Calculated properties

When the Wulff shape of hexagonal (P-3m1) La2O3 (bare, built from the faces (0001), (01-11), (10-10), (10-11), (11-20)) is calculated with r2SCAN+rVV10 (remark: not checked against measurements), the area share of the (0001) faces is 15 %, the area share of the (10-10) faces is 0.0 %, the area share of the (01-11) faces is 84 %, the area share of the (10-11) faces is 0.0 % and the area share of the (11-20) faces is 0.0 %.